Q: What does HSE06-D3(BJ)//r²SCAN+rVV10 with a ωB97M-V cluster correction give for the etch step (*Ge)(*Si)Si(OH)2 + H2O(g) + H2O(g) → (*Ge)Si(OH)3 + *SiH + H2O(g) (H2O breaking the Si-Si back bond, with a second H2O as the proton's relay; once the site has reacted with 1 H2O) on Si0.5Ge0.5(100)-(2×1), with one H on each dimer atom (at the Si that starts bonded to O at 1.64, O at 1.65, Si at 2.36 and Ge at 2.41 Å, whose 2.36 Å bond breaks, 1.22 nm² cell) (remark: not checked against measurements; one random arrangement of the alloy)?
A: The co-adsorption energy of both molecules before reaction (negative if bound) is -0.96 eV.

Task: estimate the ωB97M-V//r²SCAN+rVV10 with a CCSD(T) cluster correction result for the etch step (*Si)2(*SiH)SiH + H2O(g) + H2O(g) → (*Si)2SiH(OH) + *SiH2 + H2O(g) (H2O breaking the Si-Si dimer bond, with a second H2O as the proton's relay) on dimer-reconstructed Si(100)-(2×1) surface with each dimer atom capped by one H (1.18 nm² cell) (remark: not checked against measurements).
Answer: co-adsorption energy of both molecules before reaction (negative if bound) -0.65 eV

Task: estimate the HSE06-D3(BJ)//r²SCAN+rVV10 result for the etch step (*Ge)2(*GeH)Ge(SH) + HF(g) + HF(g) → (*Ge)2(*GeH)GeF + HF(g) + H2S(g) (HF replacing SH, with a second HF as the proton's relay) on (2×1)-reconstructed Ge(100) with SH/H-capped dimers (one of each per dimer), every SH on the same side of the row (at a site where one Ge atom starts bonded to S at 2.26, Ge at 2.45, Ge at 2.46, Ge at 2.50 Å, 1.28 nm² cell) (remark: not checked against measurements).
Answer: co-adsorption energy of both molecules before reaction (negative if bound) -0.86 eV

Q: What does rev-vdW-DF2//r²SCAN+rVV10 give for the etch step (*N)2(*NH)SiF + HF(g) + H2O(g) → (*N)2SiF2 + *NH2 + H2O(g) (HF breaking the Si-N back bond (to *NH), with H2O as the proton's relay) on NH$_{2}$/NH-terminated a-Si$_{3}$N$_{4}$ (4.3 NH$_{2}$ nm⁻², 4.3 NH nm⁻²) (at the Si that starts bonded to F at 1.61, N at 1.70, N at 1.78 and N at 1.82 Å, whose 1.70 Å bond breaks, 1.16 nm² cell) (remark: not checked against measurements; one patch of a glass that a learned potential made; one site of one small amorphous model; the surface is metastable, as it has a lower form)?
A: The co-adsorption energy of both molecules before reaction (negative if bound) is -1.60 eV.

Task: estimate the rev-vdW-DF2//r²SCAN+rVV10 result for the etch step (*O)SiF2(CH3) + HF(g) + H2O(g) → *OH + H2O(g) + SiF3(CH3)(g) (HF breaking the last Si-O back bond, with H2O as the proton's relay) on (101) surface of α-cristobalite SiO$_{2}$ with a single-silanol density of 4.9 nm⁻² (1.63 nm² cell) (remark: not checked against measurements).
Answer: co-adsorption energy of both molecules before reaction (negative if bound) -1.36 eV, reaction energy (from the separated reactants to the separated products) -0.04 eV, reaction energy (from the separated reactants to the adsorbed products, before desorption) -1.01 eV and desorption energy of both gaseous products 0.97 eV

Task: estimate the rev-vdW-DF2//r²SCAN+rVV10 result for the etch step *Al + *OH + HF(g) + H2O(g) → *Al-F + H2O(g) + H2O(g) (HF turning OH into H2O, with H2O as the proton's relay) on AlN(10-10), with one OH on each top Al and one H on each top N (0.93 nm² cell) (remark: not checked against measurements; the surface is metastable, as it has a lower form).
Answer: co-adsorption energy of both molecules before reaction (negative if bound) -1.17 eV, reaction energy (from the separated reactants to the separated products) -0.40 eV, reaction energy (from the separated reactants to the separated products, at the best site found) -0.40 eV, reaction energy (from the separated reactants to the adsorbed products, before desorption) -1.31 eV and desorption energy of both gaseous products 0.91 eV